InGaZnO4 quenched into the amorphous state at 270 K ps⁻¹, O atom (bonded to 1 In and 2 Ga; 2.52 Å from the defect) at an O vacancy holding one H (charge -1; as H on metal; the missing O was bonded to 1 In, 1 Ga and 1 Zn; nearest metals Zn at 1.5 Å, Ga at 2.0 Å, In at 2.8 Å, In at 3.2 Å and Ga at 3.3 Å); HSE06 on r2SCAN geometries (remark: such values missed their lab check; a learned potential made the glass; it may ionize in a larger cell; metals trap two of the electrons, and in HSE06 such forms are almost never as stable as charge +1); nuclear quadrupole coupling constant C_Q of ¹⁷O 5.81 MHz